First-principles data

With rev-vdW-DF2, we obtain for the reaction cyclo[C(CHCH)CCHCHCHCH]* → cyclo[C(CHCH)CCCHCHCH]* + H* on Mo(321) (remark: this method missed its lab check) an E$_a$ from the adsorbed reactant of 0.15 eV.